Computed values

r2SCAN meta-GGA predicts that Zr₂BSe in R3̄m has an elastic constant C11 of 261 GPa, an elastic constant C12 of 66.9 GPa, an elastic constant C13 of 76.3 GPa, an elastic constant C33 of 244 GPa, an elastic constant C44 of 103 GPa and an elastic constant C14 of 24.7 GPa.
r2SCAN meta-GGA predicts that Sc₂Co₂Ga in Immm has an elastic constant C11 of 194 GPa, an elastic constant C12 of 90.2 GPa, an elastic constant C13 of 88.2 GPa, an elastic constant C22 of 218 GPa, an elastic constant C23 of 59.4 GPa and an elastic constant C33 of 163 GPa.